First-principles data

Crystal	System	Method	Remark	net AIM charge on the molecule [e]	Internuclear distance of the molecule's bond [Å]	max. atomic displ. (host atoms) [Å]	Glass strain energy [eV]
GeS2 with an amorphous structure	one CO molecule, lowest-energy interstitial site of one cell, centre 3.04 Å from the nearest pristine host atom, shortest contact with the host O···S 3.13 Å, static configuration	r2SCAN+rVV10	a learned potential made the glass	-0.06	1.138	0.37	0.06
HfAl2O5 with an amorphous structure	one N2 molecule, at the transition state in the bottleneck of one simulation cell, centered 1.89 Å from the nearest atom of the unperturbed glass, shortest contact N···O 2.03 Å	r2SCAN+rVV10	a learned potential made the glass; for the intact gas, which may also react with the glass; the gas reacts beyond the saddle; the gas is partly an ion, which semilocal DFT favours; a lower path may be missing	-0.33	1.134	0.48	1.84